DFT results

Crystal, Symmetry, Theory, Theoretical VBM–CBM gap [eV]
Sc4InN5, No. 166, r²SCAN, 0.8